Calculated properties

Formula, Space group, Case, Functional, Remark, Result, measured
wurtzite ZnS, -, ε_biax = -0.5% in the (0001) plane, GW (G₀W₀@PBE), -, theoretical band gap 3.2 eV, "unstrained ZnS (2H, P63mc): band gap = 3.91 eV (2 K, gap at Gamma)"
GdGa₂AlO₆, R3, -, MACE-MPA-0 (machine-learned potential), -, compression modulus 163 GPa, -
Fe2Co2Ni, R3m, -1.5% biaxial strain in the (0001) plane, DFT (PBE), -, N(E) within ~0.2 eV of EF 0.971 states/eV per atom; spin polarisation in the vicinity of the Fermi level -46.25 %; highest spin moment of any atom 2.496 μ_B; E_strained − E_unstrained 6.902 meV per atom; average in-plane stress (σxx + σyy)/2 (tensile > 0) -6.740 GPa, -
TlGaS₂, P-6m2, -, r²SCAN+D3(BJ), -, average electron effective mass 0.15 m0, -
SiGe₅P₈, Pm, -, hybrid DFT (HSE06), -, theoretical smallest valence-to-conduction band gap at the same k-point 0.498 eV, -
BaEu₃I₈, I4/mmm, -, PBE+U, -, magnetization M 1.8 Bohr magnetons per atom, -
YLuO₃, I4/mcm, -, DFT (PBE), -, volume 14 Å³/atom, -
InGa₂PAs₂, Imm2, -, DFT (PBEsol), -, theoretical band gap 0.3 eV, -
In₂AsSb, P-4m2, -, PET-OMAD-S (machine-learned potential), -, isotropic shear modulus μ (Hill approximation) 21.52 GPa; Hill-averaged Young's modulus 55.72 GPa; stiffness matrix element C11 79.18 GPa; stiffness matrix element C12 19.84 GPa; stiffness matrix element C13 36.16 GPa; stiffness matrix element C33 64.22 GPa, -
LiGaS₂, P3m1, -, PET-MAD-S 1.6 (machine-learned potential), -, E_form -1.1 eV atom⁻¹, -
TiCuAl₂, P4/mmm, -, SevenNet-0 (machine-learned potential), -, stiffness matrix element C44 49.84 GPa; Hill-averaged Poisson ratio 0.353; polycrystalline longitudinal elastic wave velocity vl 6.126 km/s; S-wave velocity of the polycrystalline material 2.921 km/s; Debye temperature derived from elastic moduli 397.8 K, -
Na₂ZnO₂, P2₁/c, -, SevenNet-l3i5 (machine-learned potential), -, volume 14 Å³/atom, -
Ba₂H₃NS₆, P-62m, -, DFT (PBE), doubtful, "relative permittivity εr (electronic contribution, averaged over directions) 4.805; static refractive index n(0) averaged over directions 2.192", -
3R-MoSe₂, -, ε_biax = +0.75% in the (0001) plane, GFN1-xTB (tight binding), doubtful: it relaxed to a cell whose proportions differ from the given one's by over 8%, lowest ω_opt(Γ) (< 0 if imaginary) 129.6 cm-1, -
CoPdGe, P4/nmm, -, LAK, doubtful: it includes the strain energy of another functional's geometry, E_form -0.1 eV atom⁻¹, -
SnSi₄C₅, R3m, -, PET-OMAD-S (machine-learned potential), -, compression modulus 191 GPa, -